Computed values

formula	space group	method	volume [Å³/atom]
MgSiSe₃	R3̄, rhombohedral	r2SCAN+D3(BJ)	20.9